Formula; Space group; Functional; Result
Zn3SbBr3; Pm; r²SCAN+rVV10; "me* (DOS) 0.25 m0; 300 K effective density of conduction-band states NC 3.2e+18 cm⁻³; energy separation to the next conduction band 0.44 eV; mh* 0.31 m0; hole DOS mass mdh 0.71 m0; effective density of states at the valence band edge at 300 K 1.5e+19 cm⁻³"
Li2O2; Immm; DFT (r2SCAN); "me* (DOS) 2.2 m0; 300 K effective density of conduction-band states NC 8.1e+19 cm⁻³; energy separation to the next conduction band 4.75 eV; mh* 2.1 m0; hole DOS mass mdh 2.5 m0; effective density of states at the valence band edge at 300 K 1e+20 cm⁻³"
InGeO3; P-31m; DFT (r2SCAN); "me* (DOS) 0.26 m0; 300 K effective density of conduction-band states NC 3.4e+18 cm⁻³; energy separation to the next conduction band 3.86 eV; mh* 0.91 m0; hole DOS mass mdh 1.8 m0; effective density of states at the valence band edge at 300 K 6.1e+19 cm⁻³"
RbCu2Br3; Cmcm; r²SCAN+rVV10; "me* (DOS) 0.33 m0; 300 K effective density of conduction-band states NC 4.7e+18 cm⁻³; energy separation to the next conduction band 1.28 eV; mh* 14 m0; hole DOS mass mdh 11 m0; effective density of states at the valence band edge at 300 K 9.2e+20 cm⁻³"
NaBaMoF6; P312; r²SCAN+U; "me* (DOS) 0.35 m0; 300 K effective density of conduction-band states NC 5.3e+18 cm⁻³; spacing of the two lowest conduction bands in the spin channel of the CBM 0.90 eV; spin splitting between the conduction band edges 0.23 eV; hole DOS mass mdh 28 m0; effective density of states at the valence band edge at 300 K 3.7e+21 cm⁻³"
Gd3AlS6; Cmc21; DFT (r2SCAN); "me* (DOS) 3.6 m0; 300 K effective density of conduction-band states NC 1.7e+20 cm⁻³; spacing of the two lowest conduction bands in the spin channel of the CBM 0.11 eV; mh* 1.6 m0; hole DOS mass mdh 3.3 m0; effective density of states at the valence band edge at 300 K 1.5e+20 cm⁻³"
CsTlSeO4; I-4; r²SCAN+rVV10; "me* (DOS) 5.4 m0; 300 K effective density of conduction-band states NC 3.2e+20 cm⁻³; energy separation to the next conduction band 0.56 eV; mh* 7.0 m0; hole DOS mass mdh 14 m0; effective density of states at the valence band edge at 300 K 1.3e+21 cm⁻³"
Ge2OF5; C2/m; DFT (r2SCAN); "me* (DOS) 0.59 m0; 300 K effective density of conduction-band states NC 1.1e+19 cm⁻³; energy separation to the next conduction band 1.57 eV; mh* 2.7 m0; hole DOS mass mdh 7.1 m0; effective density of states at the valence band edge at 300 K 4.7e+20 cm⁻³"